Computed values

Formula	Case	Theory	Remark	Interatomic distance from O averaged over its first nearest neighbors (1NN) [angstrom]	Minimum nearest-neighbour distance of O [angstrom]	Maximum nearest-neighbour distance of O [angstrom]	Shift of O away from its nominal lattice site [angstrom]	Average nearest-neighbor distance of the replaced atom in the undoped crystal [angstrom]	Average linear lattice strain if the cell were allowed to relax [%]
Si3Ge:O (P-4m2, [O] = 7.5×10²⁰ cm⁻³, 6.25% of Ge sites)	ordered alloy, periodic array of neutral dopants, at the undoped r2SCAN lattice, site symmetry mm2	DFT (r2SCAN)	not checked against measurements	2.388	1.688	3.087	1.11	2.396	-0.327